Q: What does rev-vdW-DF2 give for CCHCHCHC* dissociation into CHCHCHC* and C* on Mo/Si-terminated t-MoSi2(110)?
A: The C-C distance in the transition state (breaking bond) is 2.25 Å, the magnitude of the transition state's imaginary frequency (rigid slab) is 241 cm-1, the net Bader charge on the adsorbate in the transition state is -3.70 e and the zero-point correction to the forward barrier is -0.06 eV.

Task: estimate the rev-vdW-DF2 result for CH3C(O)CHC(CH2)O on the Al-terminated (10-11) surface of Ni2Al3.
Answer: net Bader charge on the adsorbate -3.32 e, work function change on adsorption (one adsorbate per 1.21 nm²) -0.19 eV and highest harmonic wavenumber of the adsorbate 3077 cm-1

Q: What does rev-vdW-DF2 give for SiH3N(CH3)2 adsorbed on Si-terminated PtSi(011) (axes b < a < c) carrying 6.3 preadsorbed Cl per nm² (cell cross-section 1.58 nm^2)?
A: The C-N bond length within the adsorbate is 1.45 Å, the N-Si bond length within the adsorbate is 1.73 Å and the longest Si-H bond length within the adsorbate is 1.50 Å.

Task: estimate the rev-vdW-DF2 result for the band of the symmetric N-C stretch of CH3 bonded to N (3 modes per cell) at the reacting site after the step O-H* + Hf(NMe2)4 → O-Hf(NMe2)3* + HNMe2 on OH-functionalized 4H-SiC(0001) with one group per top-layer Si atom (supercell cross-section 1.0 nm²) (remark: not checked against measurements; an idealized termination; the product may have lower forms).
Answer: infrared intensity (per cell, field normal to the surface) 99 km/mol

Q: What does r2SCAN meta-GGA give for BaZrO3 (Pm-3m) (cubic perovskite structure, in tension along [111], other stresses relaxed) (remark: past the first instability in r2SCAN)?
A: The true tensile stress (at 7.5% tensile strain) is 15.5 GPa, the true tensile stress (at 10% tensile strain) is 19.9 GPa, the true tensile stress (at 12.5% tensile strain) is 24.0 GPa, the true tensile stress (at 15% tensile strain) is 27.9 GPa, the true tensile stress (at 17.5% tensile strain) is 31.4 GPa and the true tensile stress (at 20% tensile strain) is 34.7 GPa.

Q: What does TASK on r²SCAN geometries give for Bi-substituted Si3Ge (P-4m2, 1.04% of Si atoms replaced, dopant density 3.8×10²⁰ cm⁻³) (ordered alloy host, neutral periodic dopants, site surrounded by 2 Si and 2 Ge, undoped r2SCAN lattice kept, Wyckoff site symmetry mm2, no SOC) (remark: the same calculation in HSE06 missed its lab check; another form is close in energy, and other methods may prefer it; the sampled k-points may miss some valleys)?
A: The Fermi level above the valence band edge is 1.064 eV, the optical effective mass of the electrons is 0.451 m_e and the unscreened plasma energy is 1.07 eV.

Task: estimate the HSE06 on r²SCAN geometries result for Si on Sb's site at the Al core of the 30° Shockley partial in AlSb (F-43m) (Burgers vector 1/6⟨112⟩, line along ⟨110⟩, glide plane (111), core structure: glide set, with its core atoms paired along the line, one defect per 17.5 Å of line) (remark: not checked against measurements; includes the potential of a charged line, which depends on the cell).
Answer: transition level above the bulk valence band (+1/-1, at the core) 0.58 eV

Task: estimate the transition-state theory with Eckart tunneling on PW6B95-D3(BJ)//ωB97X-D3(BJ) result for the gas-phase protolysis SiH3N(CH3)2 + CH3C(O)OH → SiH2(N(CH3)2)(OC(CH3)(O)) + H2 (remark: the same calculation in ωB97M-V missed its lab check on rates).
Answer: log10 of the rate constant in cm³ molecule⁻¹ s⁻¹ (100 °C, high-pressure limit) -25.5, log10 of the rate constant in cm³ molecule⁻¹ s⁻¹ (200 °C, high-pressure limit) -23.5, log10 of the rate constant in cm³ molecule⁻¹ s⁻¹ (300 °C, high-pressure limit) -22.1 and log10 of the rate constant in cm³ molecule⁻¹ s⁻¹ (400 °C, high-pressure limit) -21.1

Task: estimate the HSE06-D3(BJ)//r²SCAN+rVV10 result for a neutral S atom on N's site in clean InN(10-10) surface (periodic surface cell, 1.61 nm²) (remark: r2SCAN+rVV10 missed its lab check; its electronic state is in doubt; may include the trapping of the dopant's carrier).
Answer: segregation energy from the sixth atomic layer to the top atomic layer (negative if favourable) -1.52 eV, segregation energy from the sixth atomic layer to the second atomic layer (negative if favourable) 0.15 eV, segregation energy from the sixth atomic layer to the third atomic layer (negative if favourable) -0.48 eV and segregation energy from the sixth atomic layer to the fourth atomic layer (negative if favourable) 0.03 eV

Q: What does GGA-PBEsol give for Co at the Σ3(112)[1-10] symmetric tilt GB in fcc Rh (substitutional solute on the Rh site, 2.83 atoms nm⁻²)?
A: The magnetic moment of the Co solute is 1.60 μB.

Q: What does r²SCAN+rVV10//rev-vdW-DF2 give for the dissociation of adsorbed MoO2Br2 into adsorbed MoOBr2 and O on the Mo-covered, Si-terminated Mo3Si(110) surface (17.7 Mo nm⁻²) (cell cross-section 1.35 nm^2) (remark: the same calculation in rev-vdW-DF2 missed its lab check on clean surfaces' barriers; the barrier may be too high, as the path starts above the reactants' lowest state)?
A: The energy of the transition state relative to the gas-phase reactant is -7.82 eV.

Q: What does RPBE on rescaled r²SCAN geometries give for the Ru_Cu–Ti_Cu defect pair in Cu (copper) (Fm-3m, no. 225) (108 atoms in the defect-free supercell) (remark: the same calculation in r2SCAN missed its lab check on indium's pairs in Cu and Ag; the interaction reaches far, so further shells and periodic images may matter)?
A: The binding energy (of the most stable configuration found, positive if they attract) is 0.806 eV.

Q: What does r²SCAN+rVV10 on rescaled r²SCAN geometries give for the V_N–F complex in Nb2N (diniobium nitride) (P-31m, no. 162) (minimum-energy site among the crystallographically distinct N positions) (remark: not checked against measurements)?
A: The log10 of the vacancies per host atom needed to trap half of the F (100 °C) is -14.2, the log10 of the vacancies per host atom needed to trap half of the F (400 °C) is -8.2 and the log10 of the vacancies per host atom needed to trap half of the F (800 °C) is -5.4.

Q: What does r²SCAN ΔSCF on r²SCAN+rVV10 geometries give for an F atom (bonded to Cu of the surface) of reacted HF (split into F (on Cu) and H (on O)) on Cu2O(111) (clean surface) (adsorbed at an areal density of 0.81/nm²) (remark: its lab check passed, but had no case like this; another termination may be more stable; the surface is metastable, as it has a lower form; includes a rearrangement of the slab; other products may be lower)?
A: The core-level F 1s binding energy (from the vacuum level of the adsorbate-free surface, calibrated to one measured line) is 688.00 eV.

Task: estimate the binary-encounter-Bethe (BEB) theory on G0W0 levels//ωB97X-D3(BJ) result for gaseous SeH(NEt2) (name: (diethylamido)hydridoselenium) (remark: not checked against measurements).
Answer: total electron-impact ionization cross section at 10 eV 0.403 Å², total electron-impact ionization cross section at 12 eV 1.22 Å², total electron-impact ionization cross section at 15 eV 3.31 Å², total electron-impact ionization cross section at 20 eV 7.64 Å², total electron-impact ionization cross section at 30 eV 13.8 Å² and total electron-impact ionization cross section at 50 eV 18.4 Å²

Task: estimate the PBEsol ΔSCF on r²SCAN+rVV10 geometries result for a C atom (in C5H7CuO2; bonded to H and 2 C) of the adsorbed product of the step Cu(acac)2 → Cu(acac)* + acac* on bare Ir(111) (coverage 0.98 per nm²) (remark: not checked against measurements; the product may have lower forms; the hole is probably overscreened in this small cell; a charge-transfer final state, so the main line may lie higher).
Answer: core-level C 1s binding-energy shift (relative to C bonded to 4 H in gaseous CH4, after adding the adsorbate-free surface's work function) -1.22 eV

Q: What does r²SCAN+rVV10 give for a free-standing ZrO2 slab (parent phase: polar orthorhombic Pca21, orientation: (001), cation layers: 6) (P ∥ c, 1×2 supercell of area 53 Å², 2 OH⁻/H⁺ adsorbate pairs on the +/− polar faces, 2 Gd on Zr sites plus 1 V_O, dopants in the first cation layer at the + face) (remark: not checked against measurements; includes a lasting rearrangement of the host)?
A: The solution energy (taking up bixbyite Gd2O3 and giving off monoclinic ZrO2) is -0.325 eV per Gd.

Q: What does r2SCAN meta-GGA give for a Pt substitutional on Al in scandium aluminum nitride ScAl7N8 (Cm, no. 8) (chemically ordered alloy, 2a site, 4 N neighbors, mean bond length 1.91 Å) (remark: the spin is unsure)?
A: The unpaired electrons (charge +3) is 0.0, the unpaired electrons (charge +2) is 1, the unpaired electrons (charge 0) is 1, the unpaired electrons (charge -2) is 1, the unpaired electrons (charge -3) is 0.0 and the local moment on the Pt atom (charge +2, in its PAW sphere) is 0.35 μB.

Task: estimate the r2SCAN meta-GGA result for an N vacancy plus F close to the interface between Si3N4 and a polar face of GaN (at a depth of 3.9 Å in GaN, measured from interface 1 between its Ga face (0001) and Si3N4) (remark: one site in one model; not checked against measurements).
Answer: passivation reaction energy (negative if exothermic) exchanging atoms with F2 molecules (Fermi level at mid-gap of GaN) -4.30 eV and passivation reaction energy (negative if exothermic) from HF, releasing 1/2 H2 (Fermi level at mid-gap of GaN) -1.49 eV

Q: What does RPBE give for the interface of SiO2 on Si0.5Ge0.5(001) (strained to match Si) with a nearby Si dangling bond whose three back bonds go to Ge, O and Si (0.7 Å into the Si0.5Ge0.5 from interface 2, total charge 0, reaction: Si• + HF → Si-F + H) (remark: one path at one site in one model; the released atom ends up bonded, not free; an end point may not be fully relaxed; more than one step, with one saddle converged; not checked against measurements)?
A: The energy of the transition state relative to the neutral dangling bond alone and HF in the gas is 0.97 eV.

Task: estimate the r²SCAN on r²SCAN+rVV10 geometries result for the reaction Si-Si + HBr → Si-Br + H-Si of one molecule with one Si-Si bond in a-SiC:H with 42 at.% H (modeled as Si40C44H60) (3-bond average, typical sites) (remark: barely checked against measurements; the glass is a bond-switching model; probably about 0.2 eV too low, to judge by coupled cluster on molecules; many such bonds gave no path).
Answer: transition-state energy (relative to the free gas and the empty glass) 2.15 eV and activation barrier (from the molecule's lowest state beside the bond) 1.37 eV

Q: What does RPBE//rev-vdW-DF2 give for the surface dissociation step SiF3* + * → SiF2* + F* on Co/Si-terminated CoSi2(110)?
A: The activation barrier from the adsorbed reactant is 0.56 eV.

Q: What does HSE06 on r²SCAN geometries give for a Ga atom (bonded to 5 O; 3.17 Å from the defect) at interstitial H (charge -1; as H on metal; nearest metals In at 2.0 Å, In at 2.0 Å, Ga at 3.0 Å, Ga at 3.2 Å and In at 3.5 Å) in In-Ga-O in the amorphous phase (In:Ga at. ratio 2:1) (remark: such values missed their lab check; a learned potential made the glass; usually not the lowest form at this charge; includes a lasting rearrangement of the glass; the sign means little, as η is near 1)?
A: The quadrupole coupling C_Q of ⁷¹Ga is -16.3 MHz.

Q: What does LAK ΔSCF on r²SCAN geometries give for an O atom (neighbours In at 2.14 Å (which has 5 O), In at 2.17 Å (6 O), In at 2.19 Å (5 O), In at 2.25 Å (5 O); 2.91 Å from the defect) at an O vacancy (charge +2; the missing O was bonded to 2 In and 2 Zn; nearest metals Zn at 2.0 Å, In at 2.2 Å, Zn at 2.3 Å, In at 2.4 Å and In at 3.6 Å) in amorphous In-Zn oxide (In:Zn = 2:1) (remark: not checked against measurements; a learned potential made the glass; includes a lasting rearrangement of the glass; without the cell's charged background, about 0.2 eV higher per unit of positive charge)?
A: The core-level O 1s binding-energy shift (relative to its element's mean in the defect-free film) is 0.70 eV.

Q: What does optB88-vdW//rev-vdW-DF2 give for SiI3N(C(CH3)(NCH3))(CH3) adsorbed on Ni/Si-terminated NiSi(010) (axes b < a < c) (remark: the same calculation in rev-vdW-DF2 missed its lab check; a lower, chelated state may have been missed)?
A: The adsorption energy (negative if bound) is -2.01 eV and the formation energy (against CH4(g), NH3(g), SiH4(g), HI(g) and H2(g)) is -0.32 eV.

Task: estimate the r2SCAN meta-GGA result for F solute at the hcp Ru Σ7 (0001) twist grain boundary (solute concentration at the boundary of 1 atom/1.33 nm²) (remark: only its sign was checked against measurements).
Answer: Rice-Wang change in the work of separation per solute atom (negative if embrittling) (solute at its most stable site on either fracture surface) -3.43 eV and change in the work of separation per area (solute at its most stable site on either fracture surface) -0.41 J/m²

Task: estimate the rev-vdW-DF2//r²SCAN+rVV10 result for the reaction 1/2 O2(g) → O(surface) on Ge(111), with one Cl on each top Ge atom, after adsorbing 2.4 O per nm² (1.25 nm² cell) (remark: r2SCAN+rVV10 missed its lab check on metals; a rebuilt layer, which a real surface needn't reach).
Answer: mean reaction energy (from zero up to this coverage) -1.84 eV and mean reaction energy (from 1.6 per nm² up to this coverage) -1.98 eV

Task: estimate the r2SCAN meta-GGA result for a suspended (100)-oriented film, 0.23 nm in thickness, of HfN (hafnium nitride) (Fm-3m, no. 225) (1 atom thick, at 300 K, current in the [011] direction) (remark: not checked against measurements; magnetic here, unlike the bulk, perhaps spuriously; functionals differ widely on its moments; another spin state competes).
Answer: ballistic conductance per width 1.80 G₀/nm, ballistic conductance per cross-sectional area 0.619 ×10¹⁵ S/m², ratio to the bulk's ballistic conductance per area 0.536, ratio to the bulk's conductivity (at the same constant relaxation time) 0.344 and share of the ballistic conductance in the majority spin channel 71 %

Q: What does harmonic transition-state theory on rev-vdW-DF2 give for Al(C2H5)3* → Al(C2H5)2* + C2H5* on acac-precovered (2.5 nm⁻²) Al/Sc-terminated Al3Sc(111) (2.03 nm² cell, acac: acetylacetonate) (remark: this method missed its lab check on clean surfaces' barriers; the layer rearranges into a higher form than its reference, and a lower one may exist; any barrier to entering the layer is left out; may be too fast, as any rise to the separated fragments isn't counted)?
A: The log10 of the reaction probability per collision from the gas (300 °C, if the layer doesn't block it) is -1.6.

Q: What does r²SCAN on r²SCAN+rVV10 geometries give for 2H-phase MoTe2 (P63/mmc) with 1% N-for-Te substitution (dopant concentration 2.6×10²⁰ cm⁻³) (layered bulk, periodic dopants (q = 0), undoped r2SCAN+rVV10 cell, w/o SOC) (remark: not checked against measurements)?
A: The calculated band gap of the undoped host is 0.878 eV.

Q: What does r2SCAN meta-GGA give for a suspended (111)-oriented film, 1.18 nm in thickness, of Mo (molybdenum) (Im-3m, no. 229) (13-atomic-layer slab, ordered Cl adsorption on the top side at a coverage of 5.8 × 10¹⁴ atoms/cm²) (remark: not checked against measurements)?
A: The adsorption energy per Cl atom (against ½ Cl2, negative if bound, without zero-point energy) is -3.19 eV.

Task: estimate the rev-vdW-DF2 result for solid Hf(C8H13O3)4 (C8H13O3 has SMILES CC([O-])=CC(=O)OC(C)(C)C) (molecular crystal, I41/a symmetry, primitive-cell Z = 2, hypothetical structure with the Zr analogue as template) (remark: this method missed its lab check on differences between like compounds; melting and decomposition are ignored; this method overstates metal-organics' vapor pressures, on average over tenfold; a very soft mode may overstate the entropy and pressure; this functional's sublimation energies depend on the pseudopotentials).
Answer: log10 of the vapor pressure in Pa (25 °C) -12.4, log10 of the vapor pressure in Pa (200 °C) 0.1 and log10 of the vapor pressure in Pa (250 °C) 2.1